zinc blende ZnSe (space group F-43m), P$_{Zn}$, charge +1, no free-carrier scattering, 1e20 defects/cm³, 300 K, relaxation-time approximation by r2SCAN + T-matrix and Boltzmann transport (remark: this method missed its lab check on dopants that give free carriers; the defect's scattering is probably a little low) => phonon frequency at 50% thermal conductivity accumulation 1.9 THz, MFP at the 50% point of the phonon thermal conductivity accumulation function 48 nm
β-gallium(III) oxide, C$_{O}$, threefold (two tetrahedral Ga neighbors) O site, charge -1, 1 unpaired electron, no free-carrier scattering, 1e20 defects/cm³, 300 K, relaxation-time approximation by r2SCAN + T-matrix and Boltzmann transport (remark: this method missed its lab check on dopants that give free carriers; the defect's scattering is probably a little low; leaves out scattering by the defect's spin or reorientation) => phonon frequency at 50% thermal conductivity accumulation 2.2 THz, MFP at the 50% point of the phonon thermal conductivity accumulation function 84 nm
corundum (aluminum oxide), vanadium incorporated on the Al sublattice, charge +2, no free-carrier scattering, 1e20 defects/cm³, 300 K, relaxation-time approximation by HSE06 (partly with r2SCAN force constants) + T-matrix and Boltzmann transport (remark: the same calculation in r2SCAN missed its lab check on dopants that give free carriers; the defect's scattering is probably a little low) => phonon frequency at 50% thermal conductivity accumulation 4.1 THz, MFP at the 50% point of the phonon thermal conductivity accumulation function 60 nm